Simulation summary

Calculations on mercury telluride (110) [F-43m] with r2SCAN+rVV10 yield a surface energy γ of 0.26 J/m^2.